DFT results

Calculations on PtSiBi (R-3m, No. 166) with r2SCAN+rVV10 yield a mean Bader charge (Pt) of -1.72 e, a mean Bader charge (Si) of 1.34 e and a mean Bader charge (Bi) of 0.38 e.